| crystal | symmetry | system | theory | remark | result |
|---|---|---|---|---|---|
| tetragonal V5Ga3 | I-4m2 | - | r²SCAN | - | enthalpy of formation -0.23 eV atom⁻¹ |
| hexagonal HfTiGe (10-10) surface | P-62m | 6.1 Å thick | HSE06 | - | density of states within about 0.2 eV of the Fermi energy 0.915 states/eV per atom |
| orthorhombic Pd3NiZn2 (010) surface | Cmmm | 19.0 Å thick | r²SCAN | doubtful | work function 4.62 eV |
| tetragonal KAg2SbSe4 (100) surface | I-42m | 10.5 Å thick | HSE06 | - | conduction band minimum below the vacuum level 3.90 eV |
| tetragonal AgGa6 | P4/mmm | neutral gallium vacancy (VGa) (12-fold site), 28-atom supercell, Ga-rich conditions | HSE06 | doubtful: it includes the strain energy of another functional's geometry | defect formation enthalpy ΔHf 0.10 eV |
| monoclinic La6Rh10Pt2Ga3As9 | C2 | mid pair | optB88-vdW | - | density of states within about 0.4 eV of the Fermi energy 0.576 states/eV per atom |
| orthorhombic In2AlNP2 (010) surface | Imm2 | 3.9 Å thick | r2SCAN+D3(BJ) | - | calculated Eg (direct) 0.883 eV |
| hexagonal Nb2V3Al (10-10) surface | P63/mmc | 4.2 Å thick | r2SCAN+rVV10 | - | density of states within about 0.2 eV of the Fermi energy 1.238 states/eV per atom |
| rhombohedral FeCo3 | R-3m | - | PBEsol | - | total magnetic moment per atom 1.79 μ_B/atom |
| orthorhombic ScTa2Ru (010) surface | Immm | 6.7 Å thick | r2SCAN+SOC | - | calculated band gap 0.00 eV |
| orthorhombic Ta2Ni5 (010) surface | Ibam | 10.9 Å thick | MS0 | - | work function 4.61 eV |
| tetragonal RuCoNi | I4mm | - | r²SCAN | - | a 2.559 Å; c lattice constant 10.81 Å; density 10.26 g cm⁻³; mean distance to the closest neighbouring atom 2.505 Å; minimum nearest-neighbour distance 2.477 Å |
| orthorhombic HfMoO4 (100) surface | Cmmm | 6.7 Å thick | r2SCAN+rVV10 | - | density of states within about 0.2 eV of the Fermi energy 0.259 states/eV per atom; spin polarization near EF 100 %; max. atomic spin moment ms 1.163 μ_B |
| orthorhombic Ti3Sn | - | - | HSE06 | doubtful: it includes the strain energy of another functional's geometry | enthalpy of formation -0.32 eV atom⁻¹ |
| rhombohedral Ca2Pt3Cu | R-3m | - | HSE06 | - | elastic constant C33 199.3 GPa; elastic constant C44 39.28 GPa; Hill-averaged Poisson ratio 0.314; polycrystalline longitudinal sound velocity 4.122 km/s; polycrystalline transverse sound velocity 2.146 km/s; elastic Debye temperature θD 271.6 K |
| monoclinic Ti4W (010) surface | P21/m | 9.1 Å thick | HSE06 | doubtful: it includes the strain energy of another functional's geometry | surface energy γ 2.23 J/m² |
| Y6C2NTe3 | - | (010) film, about 11 Å thick ({11-20} on the underlying hexagonal axes), with S for the outermost Te | PBEsol | - | density of states within about 0.2 eV of the Fermi energy 0.435 states/eV per atom |
| orthorhombic Nb6AlSi2C3 | Cmcm | - | r²SCAN | - | density 6.657 g cm⁻³; mean distance to the closest neighbouring atom 2.308 Å; a 9.493 Å; unit cell dimension b 5.480 Å; c lattice constant 12.98 Å; average distance from Al to its 12 nearest neighbors 2.957 Å |
| trigonal La3Pt9ZnB2 | P-3m1 | chlorine incorporated on the boron sublattice (ClB), 1-in-4 replacement | OFR2 | doubtful: it includes the strain energy of another functional's geometry | substitution energy 0.98 eV |
| monoclinic Mo10Si5P | C2 | - | LDA | - | density of states within about 0.4 eV of the Fermi energy 0.728 states/eV per atom |
| layered hexagonal MgMoN2 | - | tin incorporated on the magnesium sublattice (SnMg), 1-in-8 replacement | PBEsol | - | substitution energy 5.53 eV |
| monoclinic In5GaP6 | Pm | - | HSE06 | - | a 7.143 Å; unit cell dimension b 4.117 Å; c lattice constant 10.10 Å; density 4.640 g cm⁻³; mean distance to the closest neighbouring atom 2.490 Å; average distance from Ga to its 4 nearest neighbors 2.422 Å |
| tetragonal PdNi7 | P4/mmm | gold incorporated on the palladium sublattice (AuPd), 11.1% Au-doped | PBEsol | - | density of states within about 0.4 eV of the Fermi energy 1.506 states/eV per atom; spin polarization near EF -63.40 %; M_tot per cell 41.56 μ_B; max. atomic spin moment ms 0.698 μ_B |
| tetragonal NbMo8 | I4/mmm | neutral carbon interstitial (C_{i}), 27-atom supercell, Nb-rich conditions | rev-vdW-DF2 | doubtful: it includes the strain energy of another functional's geometry | defect formation enthalpy ΔHf 1.04 eV |
| tetragonal PbSnSe2 (100) surface | P4/nmm | 8.7 Å thick | HISS | - | E_vac − E_VBM 4.82 eV |
| cubic NaAg3HfS4 | P-43m | neutral silver-on-sulfur antisite defect (AgS), 36-atom supercell, referenced to the pure elements | HSE06 | doubtful: it includes the strain energy of another functional's geometry | defect formation enthalpy ΔHf 4.51 eV |
| tetragonal Mg2Sc3Zr | P4/mmm | - | PBEsol | - | density of states within about 0.4 eV of the Fermi energy 1.119 states/eV per atom; modulus of rigidity (Hill average) 32.88 GPa; aggregate Young's modulus Y (VRH) 82.45 GPa; elastic constant C11 103.8 GPa; elastic constant C12 21.51 GPa; elastic constant C13 45.16 GPa |
| tetragonal Sc5InAl2 | I4/mcm | neutral indium-on-scandium antisite defect (InSc) (12-fold site), 32-atom supercell, referenced to the pure elements | HSE06 | doubtful: it includes the strain energy of another functional's geometry | defect formation enthalpy ΔHf 0.52 eV |
| monoclinic Ga2AlB2As5 (010) surface | Cm | 3.7 Å thick | TM | doubtful: it includes the strain energy of another functional's geometry | surface energy γ 0.67 J/m² |
| Sb2SnTe3Se2 | P1 | - | MS-B86bl | - | directional harmonic mean hole mass ⟨1/mh*⟩⁻¹ 0.766 m0 |
| tetragonal Mn2CoZn | P4mm | iridium incorporated on the cobalt sublattice (IrCo), 1-in-8 replacement | PBEsol | doubtful | a 2.846 Å; c lattice constant 5.691 Å; average distance from the dopant site to its 14 nearest neighbors 2.656 Å; per-atom volume change ΔV/V0 1.305 % |
| monoclinic SrIn2I4 | C2/m | - | mBEEF | - | calculated band gap 2.90 eV |